DFT results

## perovskite KNiF3 (space group Pm-3m), -0.75% biaxial strain in the (001) plane
PBEsol results
remark: doubtful
hole mass (harmonic mean over directions): 7.327 m_e

## Cd3Se2S (space group Pm, #6)
r2SCAN results
hole mass (harmonic mean over directions): 0.304 m_e